compound & symmetry & case & theory & mean atomic volume [Å3/atom] \\
\hline
Bi2TiAlO6 & P4/mmm, #123 & at 1.5 GPa & r²SCAN & 11.4 \\